According to PET-OMat-S+D3(BJ) (machine-learned potential), the neutral Sc vacancy (V$_{Sc}$) in ScBiO$_3$ (#148) (30-atom simulation cell, with respect to the elemental phases) has a formation enthalpy of 10.26 eV.

According to r2SCAN, neutral N in an interstitial position (N$_{i}$) in TaNb$_8$ (#139) (27-atom cell, Ta-rich growth conditions) has a formation enthalpy of -2.83 eV.